Computed values

Q: What does DFT-PBE give for In4AlGa3P6As2 (Pm)?
A: The volume per atom is 24.3 Å3/atom.